Density: calculated and measured

### olivine-type Mg2SnS4
| source | value | notes |
|---|---|---|
| lab | 3.237 g/cm³ | orthorhombic, single crystal, calculated from X-ray cell |
| r2SCANh | 3.22 g/cm³ | calculated |
| PBE | 3.148 g/cm³ | calculated |
| r2SCAN | 3.21 g/cm³ | calculated |

### Ta3Ge (I-4)
| source | value | notes |
|---|---|---|
| lab | 14.83 g/cm³ | Fe3P type, X-ray density, X-ray powder diffraction |
| r2SCAN | 14.79 g/cm³ | calculated |
| LDA | 15.37 g/cm³ | calculated |
| r2SCAN+rVV10 | 14.91 g/cm³ | calculated |

### Sb2O3 (Fd-3m)
| source | value | notes |
|---|---|---|
| lab | 5.5837 g/cm³ | senarmontite, cubic, 299 K, X-ray density |
| lab | 5.5 g/cm³ | senarmontite, 298 K |
| PBE | 5 g/cm³ | calculated |
| r2SCAN | 5.37 g/cm³ | calculated |
| r2SCANh | 5.36 g/cm³ | calculated |

### Gd3CuGeS7 (P63)
| source | value | notes |
|---|---|---|
| lab | 5.6055 g/cm³ | hexagonal, calculated from X-ray cell |
| r2SCAN | 5.53 g/cm³ | calculated |

### K2Ca2(SO4)3 (P213)
| source | value | notes |
|---|---|---|
| lab | 2.615 g/cm³ | calcium langbeinite, cubic, high-temperature phase, above 184 C, X-ray |
| r2SCAN | 2.58 g/cm³ | calculated |

### layered perovskite Rb2MnF4
| source | value | notes |
|---|---|---|
| lab | 3.987 g/cm³ | K2NiF4 type, X-ray density |
| lab | 3.95 g/cm³ | K2NiF4 type, 293 K, pycnometry |
| HSE06 | 3.964 g/cm³ | calculated |
| r2SCAN | 4.05 g/cm³ | calculated |
| PBEsol | 4.114 g/cm³ | calculated |

### Fe2P (Pnma)
| source | value | notes |
|---|---|---|
| lab | 6.86 g/cm³ | allabogdanite |
| PBEsol | 7.558 g/cm³ | calculated |

### body-centered cubic Nb
| source | value | notes |
|---|---|---|
| lab | 8.57 g/cm³ | at STP |
| PBEsol | 8.834 g/cm³ | calculated |
| LDA | 9.018 g/cm³ | calculated |
| PBE | 8.532 g/cm³ | calculated |

### Na2SnGe2O6(OH)2 (P-1)
| source | value | notes |
|---|---|---|
| lab | 4.24 g/cm³ | single crystal, X-ray density |
| r2SCAN | 4.15 g/cm³ | calculated |

### Nb2GeC MAX phase (P63/mmc)
| source | value | notes |
|---|---|---|
| lab | 7.7 g/cm³ | theoretical density from lattice parameters |
| PBEsol | 7.99 g/cm³ | calculated |
| r2SCAN | 7.82 g/cm³ | calculated |
| PBE | 7.76 g/cm³ | calculated |

### CsYCdSe3 (Cmcm)
| source | value | notes |
|---|---|---|
| lab | 5.114 g/cm³ | orthorhombic, 153 K, calculated from X-ray cell |
| PBEsol | 5.165 g/cm³ | calculated |
| PBE | 4.809 g/cm³ | calculated |
| HSE06 | 4.88 g/cm³ | calculated |

### pilsenite (Bi4Te3) (R-3m)
| source | value | notes |
|---|---|---|
| lab | 8.45 g/cm³ | pilsenite |
| PBE | 8.032 g/cm³ | calculated |
| r2SCAN | 8.033 g/cm³ | calculated |
| optB86b-vdW | 8.36 g/cm³ | calculated |